DFT results

Crystal  Case  Method  Remark  Result
clean TiSi2(001) with the C54 structure  reaction HfCp(NMe2)3 → Hf(C5H5)(NMe2)2* + NMe2* (HfCp(NMe2)3 = (cyclopentadienyl)tris(dimethylamido)hafnium), cell footprint 1.57 nm²  RPBE//r²SCAN+rVV10  not checked against measurements; other bonds change too; the slab has a lower form  reaction energy (from the separated reactants to the adsorbed products) 0.29 eV
the reaction MoO2Br2* + B* → MoO2Br* + BBr* on Mo(110)  -  r²SCAN+rVV10//rev-vdW-DF2  this method puts whole depositions too far uphill  reaction energy (each species adsorbed separately) 0.77 eV
elementary step SiHCH3* + * → CH3* + SiH* on Cu(111)  -  optB88-vdW//rev-vdW-DF2  not checked against measurements  reaction energy (each species adsorbed separately) 0.88 eV
elementary step CH2CHCHC* + * → CHCHCHC* + H* on W(110)  -  RPBE//rev-vdW-DF2  not checked against measurements  reaction energy (each species adsorbed separately) -0.79 eV
amorphous HfO2 film surface with an areal OH density of 6.7/nm²  reaction Hf(NMe2)4 → HfC8H24N4(H)* (in which the surface's O-H bond parts, with what it took from the surface in brackets; Hf(NMe2)4 = tetrakis(dimethylamido)hafnium) at a full inhibitor layer of methanethiol (bound by MeSH + OH* → CH3S* + H2O; 3.3 per nm²), less one molecule per cell,, cell footprint 1.19 nm²  HSE06-D3(BJ)//r²SCAN+rVV10  not checked against measurements; one patch of a glass that a learned potential made  reaction energy (from the separated reactants to the adsorbed products) -2.02 eV
amorphous SiO2 with 4.1 OH per nm²  reaction O-[C4H12NSi]* + RuCp2 → O-Ru(C5H5)* + [C4H12NSi]C5H5 (RuCp2 = bis(cyclopentadienyl)ruthenium) at a full inhibitor layer of bis(dimethylamino)dimethylsilane (bound by SiMe2(NMe2)2 + H* → SiC4H12N* + C2H7N; 2.1 per nm²), less one molecule per cell,, 1.45 nm² cell  rev-vdW-DF2//r²SCAN+rVV10  not checked against measurements; one patch of a glass that a learned potential made; the reference layer relaxed to a lower form; the slab has a lower form  reaction energy (from the separated reactants to the adsorbed products) 2.39 eV; reaction energy (from the separated reactants to the separated products) 3.54 eV
amorphous TiO2 film surface with an areal OH density of 4.1/nm²  reaction [C6H5N]H* + Ru(EtCp)2 → [C6H5N]Ru(EtCp)* + EtCpH (Ru(EtCp)2 = bis(ethylcyclopentadienyl)ruthenium) at a full inhibitor layer of aniline (bound by aniline + OH* → C6H6N* + H2O; 2.7 per nm²), less one molecule per cell,, cell footprint 1.46 nm²  r²SCAN+rVV10  not checked against measurements; one patch of a glass that a learned potential made; the separated products may be too high  reaction energy (from the separated reactants to the separated products) 1.05 eV
the reaction CH3NC(CH2)NCH2* → CH3NC(CH2)N* + CH2* on Si-terminated NiSi2(111)  -  RPBE//rev-vdW-DF2  not checked against measurements  reaction energy (each species adsorbed separately) 0.20 eV
dissociation of adsorbed SiI2OH into SiIOH* and I* on Si-terminated Mo3Si(110)  -  rev-vdW-DF2  not checked against measurements  reaction energy (each species adsorbed separately) 0.10 eV
the reaction CH3N(C)CHCN(CH2)CH3* + O* → CH3N(C)CHCN(CH)CH3* + OH* on Co(0001)  -  r²SCAN+rVV10//rev-vdW-DF2  not checked against measurements; its magnetic state may differ from rev-vdW-DF2's  reaction energy (each species adsorbed separately) 0.06 eV
amorphous InGaZnO4 film surface with an areal OH density of 6.9/nm²  reaction HfCl4 → HfCl3* + Cl*, cell footprint 1.16 nm²  HSE06-D3(BJ)//r²SCAN+rVV10  not checked against measurements; one patch of a glass that a learned potential made; other bonds change too; the slab has a lower form  reaction energy (from the separated reactants to the adsorbed products, with the surface annealed) -3.18 eV
H-covered GaN(0001) surface  reaction H* + H* → H2(g) (recombinative desorption) at two neighbouring top atoms (Ga-H and Ga-H), H-covered to 0.75 monolayer, 1.05 nm² periodic surface cell  rev-vdW-DF2//r²SCAN+rVV10  not checked against measurements  reaction energy (to the separated products) 2.22 eV; reaction energy (to the adsorbed products, before desorption) 2.08 eV; desorption energy of the gaseous product 0.13 eV
amorphous Al2O3 film surface with an areal OH density of 7.2/nm²  reaction C8H17S* + H* → OctSH at a full inhibitor layer of 1-octanethiol (bound by OctSH + OH* → C8H17S* + H2O; 4.5 per nm²), cell footprint 1.11 nm²  HSE06-D3(BJ)//r²SCAN+rVV10  r2SCAN+rVV10 missed its lab check on layers' densities and losses; one patch of a glass that a learned potential made; the slab has a lower form  reaction energy (to the adsorbed products) 0.76 eV; reaction energy (to the separated products) 1.64 eV; desorption energy of the gaseous product 0.88 eV
Cu2O(100) with 5.6 bridging OH/nm² (model of native copper oxide)  reaction butanal → C4H7O* + H* (as an enolate), cell footprint 1.43 nm²  HSE06-D3(BJ)//r²SCAN+rVV10  not checked against measurements  reaction energy (from the separated reactants to the adsorbed products, with the surface annealed) -0.47 eV
reaction Ni(cyclo[C(CHCH3)CHCHCHCH])(EtCp)* → Ni(EtCp)* + cyclo[C(CHCH3)CHCHCHCH]* on Ni-terminated δ-Ni2Si(100) (axes b < a < c)  -  optB88-vdW//rev-vdW-DF2  this method puts whole depositions too far uphill  reaction energy (each species adsorbed separately) -0.23 eV
the reaction Ni(tmeda)Cl2* + Al(C2H5)3* → Ni(tmeda)Cl* + Al(C2H5)3Cl* on Al/Ni-terminated NiAl(110)  tmeda: tetramethylethylenediamine  optB88-vdW//rev-vdW-DF2  this method puts whole depositions too far uphill  reaction energy (each species adsorbed separately) -0.85 eV